Lead incorporated on the titanium sublattice (11-fold site) in hexagonal Ti2Sn [P63/mmc] (1 in 24) was studied in HSE06 hybrid DFT, where its DOS near EF (about ±0.4 eV) equals 0.517 states/eV per atom.
Within HSE06 hybrid DFT, the (110) facet of tetragonal Ta5Nb3 [P4/mmm] (11.6 Å film) is found to have a DOS near EF (about ±0.2 eV) of 1.089 states/eV per atom.
Hafnium incorporated on the tantalum sublattice (3-fold site) in hexagonal perovskite Ba5Ta4O15 (1 in 4) was studied in r2SCAN meta-GGA, where its unit-cell parameter a equals 5.812 angstrom, its lattice parameter c equals 11.97 angstrom, its average bond length at the dopant site (3 nearest neighbors) equals 1.978 angstrom and its ΔV/V (per-atom volumes) equals 1.437 %.
orthorhombic Fr2Sb2As [Fmmm] was studied in HSE06 hybrid DFT, where its effective mass of electrons equals 1.30 mₑ.
Within HSE06+D3, a sheet of Hf2SSe3 [Pmn21] (3 layers) (remark: doubtful) is found to have an EA of 4.88 eV.
Within r2SCAN meta-GGA, rhombohedral Au [R-3m] is found to have a DOS near EF (about ±0.2 eV) of 0.278 states/eV per atom and an average vF of 13.67 10⁵ m/s.
Germanium incorporated on the arsenic sublattice (next to 1 As and 3 Re) in cubic Re3As7 [Im-3m] (1 in 28) was studied in r2SCAN meta-GGA, where its DOS near EF (about ±0.4 eV) equals 0.418 states/eV per atom.
Within HSE06 hybrid DFT, yttrium incorporated on the lanthanum sublattice in tetragonal LaMnNP [P4/nmm] (1 in 8) is found to have a DOS near EF (about ±0.4 eV) of 0.114 states/eV per atom, a degree of spin polarisation around EF of -4.63 %, a total spin moment per cell of 15.59 Bohr magnetons and a max. atomic spin moment ms of 2.321 Bohr magnetons.